r2SCAN run on tetragonal Ga₂Zn₂Co₄Mn₇V (space group P4̄2m, no. 111) finished: maximum local moment m_max = 3.48 μB, magnetization = 0.24 T, abs((N_↑ − N_↓)/(N_↑ + N_↓)) at EF = 75 %
r2SCAN run on (211) cubic Ir₃Ge₇ surface (space group Im3̄m, no. 229) finished: WF = 4.71 eV